Computed values

* orthorhombic Y2W3O12 (Pbcn), Cl on O's site, site 8d at 0.16 0.14 0.21: HSE06 hybrid DFT transition level above valence band (+1/0) 4.15 eV, transition level below conduction band (+1/0) 2.01 eV, transition level above valence band (0/-1) 5.37 eV, transition level below conduction band (0/-1) 0.78 eV
* C (Fd-3m), As on C's site next to O on C's site: HSE06 hybrid DFT transition level above valence band (+2/+1) 0.42 eV, transition level below conduction band (+2/+1) 4.88 eV
* tetragonal ZnBeGe₂As₄ (No. 82), iron-for-zinc substitution (Fe_Zn): r²SCAN with HSE06 band edges transition level above valence band (+1/0) 0.06 eV, transition level below conduction band (+1/0) 1.25 eV, transition level above valence band (0/-1) 0.79 eV, transition level below conduction band (0/-1) 0.52 eV
* orthorhombic ScAgBaS₃ (No. 62), antisite silver on the barium sublattice (Ag_Ba): r²SCAN with HSE06 band edges transition level above valence band (0/-1) 0.04 eV, transition level below conduction band (0/-1) 1.85 eV
* gamma-BiB₃O₆ (No. 14), tin-for-bismuth substitution (Sn_Bi): r²SCAN with HSE06 band edges transition level above valence band (+1/0) 1.54 eV, transition level below conduction band (+1/0) 3.39 eV, transition level above valence band (0/-1) 2.16 eV, transition level below conduction band (0/-1) 2.78 eV
* monoclinic Sr₆SeS₅ (No. 12), antisite selenium on the sulfur sublattice (Se_S), on the 4g position, fractional coordinates 0, 0.33, 0: r²SCAN+rVV10 with HSE06 band edges transition level above valence band (+1/0) 0.04 eV, transition level below conduction band (+1/0) 3.31 eV
* Ag2MgSiSe3S (Cm), S vacancy: r²SCAN with HSE06 band edges transition level above valence band (+2/0) 0.40 eV, transition level below conduction band (+2/0) 1.50 eV, transition level above valence band (0/-1) 1.59 eV, transition level below conduction band (0/-1) 0.31 eV
* CsBiF6 (R-3), F vacancy: HSE06 hybrid DFT transition level above valence band (+1/0) 2.92 eV, transition level below conduction band (+1/0) 2.48 eV, transition level above valence band (0/-1) 4.45 eV, transition level below conduction band (0/-1) 0.95 eV
* Wadsley–Roth VNb₉O₂₅, niobium vacancy (Vac_Nb), on the 8g position, fractional coordinates 0.12, 0.68, 0.99: r²SCAN with HSE06 band edges (remark: By its imaginary polar vibration the perfect crystal would distort at 0 K, and these numbers are for the undistorted form) transition level above valence band (+2/-1) 1.49 eV, transition level below conduction band (+2/-1) 2.02 eV, transition level above valence band (-1/-5) 2.08 eV, transition level below conduction band (-1/-5) 1.43 eV
* monoclinic Au₂ZnF₈ (No. 14), fluorine vacancy (V_F), on the 4e position, fractional coordinates 0.07, 0.1, 0.19: HSE06 hybrid DFT (remark: further charges may be stable) transition level above valence band (+1/0) 1.42 eV, transition level below conduction band (+1/0) 2.50 eV
* monoclinic C₆H₆AgNO₃S (No. 14), fluorine-for-oxygen substitution (F_O), on the 4e position, fractional coordinates 0.11, 0.5, 0.76: DD-RSH-CAM transition level above valence band (+1/-1) 2.83 eV, transition level below conduction band (+1/-1) 3.04 eV
* trigonal Al₃Sr₃Ge₂SbO₁₄ (No. 150), oxygen vacancy (V_O), crystallographic site 2d, x/a = 1/3, y/b = 2/3, z/c = 0.82: HSE06 hybrid DFT (remark: further charges may be stable) transition level above valence band (+2/0) 2.30 eV, transition level below conduction band (+2/0) 3.17 eV
* breyite (CaSiO₃), fluorine-for-oxygen substitution (F_O), 2i site at (0.45, 0.69, 0.86): HSE06 hybrid DFT transition level above valence band (+1/-1) 4.45 eV, transition level below conduction band (+1/-1) 2.16 eV
* orthorhombic BeZnTe₂ (No. 31), fluorine-for-tellurium substitution (F_Te), Wyckoff position 2a (0, 0.39, 0.27): HSE06 hybrid DFT transition level above valence band (+1/-1) 1.36 eV, transition level below conduction band (+1/-1) 1.26 eV
* rhombohedral DyRbO₂ (No. 166), native dysprosium interstitial (Dyᵢ): r²SCAN with HSE06 band edges (remark: further charges may be stable; 4f levels left out) transition level above valence band (+3/+1) 3.75 eV, transition level below conduction band (+3/+1) 1.33 eV
* triclinic Bi₄P₆Se₁₈ (No. 2), iodine-for-selenium substitution (I_Se), 2i site at (0.39, 0.83, 0.93): DD-RSH-CAM transition level above valence band (+1/-1) 1.54 eV, transition level below conduction band (+1/-1) 0.61 eV
* Sr2Zn2O2SeS (P3m1), Al on Zn's site, site 1c at 2/3 1/3 0.78: HSE06 hybrid DFT transition level above valence band (+1/0) 3.07 eV, transition level below conduction band (+1/0) 0.03 eV
* chalcopyrite BeSnAs2 (I-42d), Sb on Sn's site: r²SCAN with HSE06 band edges transition level above valence band (+1/0) 0.90 eV, transition level below conduction band (+1/0) 0.43 eV, transition level above valence band (0/-1) 1.16 eV, transition level below conduction band (0/-1) 0.17 eV
* monoclinic HfO2 (P21/c), S on O's site next to interstitial Li: HSE06 hybrid DFT (remark: some electrons of S_O–Li_i(0) may be the host's own; some electrons of S_O–Li_i(-1) may be the host's own; a level of S_O–Li_i may be missing) transition level above valence band (0/-1) 5.26 eV, transition level below conduction band (0/-1) 0.42 eV
* Cu2CdGeTe2Se2 (C2), Mg on Cu's site: r²SCAN+rVV10 with HSE06 band edges transition level above valence band (+1/0) 0.78 eV, transition level below conduction band (+1/0) 0.01 eV
* monoclinic Ga₂O₃, fluorine-for-oxygen substitution adjacent to an oxygen vacancy (F_O–V_O): PBE0 transition level above valence band (+3/+1) 2.62 eV
* monoclinic HgAg₂GeTe₂Se₂ (No. 5), tellurium vacancy (V_Te): HSE06 hybrid DFT (remark: further charges may be stable) transition level above valence band (+2/0) 0.24 eV, transition level below conduction band (+2/0) 0.34 eV
* half-Heusler RuTaSb, carbon-for-antimony substitution (C_Sb): r²SCAN with HSE06 band edges transition level above valence band (+3/+1) 0.33 eV, transition level below conduction band (+3/+1) 0.96 eV, transition level above valence band (+1/0) 0.46 eV, transition level below conduction band (+1/0) 0.83 eV, transition level above valence band (0/-1) 0.58 eV, transition level below conduction band (0/-1) 0.72 eV
* α-quartz SiO₂ (No. 154), arsenic-for-silicon substitution adjacent to an arsenic-for-silicon substitution (As_Si–As_Si): HSE06 hybrid DFT (remark: the host may rearrange around As_Si–As_Si(0)) transition level above valence band (+2/0) 2.83 eV, transition level below conduction band (+2/0) 4.95 eV